Computed values

r²SCAN+rVV10 gives Fm-3m Ag(100) on Pnma CaZrO3(010) (remark: this method failed a lab check: work of separation) a work of separation per unit area of 1.02 J/m^2.

r²SCAN+rVV10 gives tetragonal Ba2CaWO6(101) grown on rhombohedral Sb2Te3(0001) a work of separation per unit area of 0.396 J/m^2, a shortest nearest-neighbor distance across the interface of 3.11 Å and an interfacial dipole shift of -1.19 eV.

r²SCAN+rVV10 predicts that cubic PbTe(100) grown on cubic BaS(100) has a work of separation per unit area of 0.704 J/m^2, a shortest nearest-neighbor distance across the interface of 3.15 Å and an interfacial dipole shift of 1.58 eV.

r²SCAN+rVV10 predicts that cubic GaAs(110) grown on cubic BaSnO3(100), fit 3 has a work of separation per unit area of 1.01 J/m^2, a shortest nearest-neighbor distance across the interface of 1.89 Å and an interfacial dipole shift of 0.825 eV.